First-principles data

CuPt5 (space group P-62m, #189) by GGA-PBEsol → unit cell dimension a 4.712 Å, c-axis lattice parameter 4.553 Å, density ρ 19.70 g cm⁻³, mean distance to the closest neighbouring atom 2.721 Å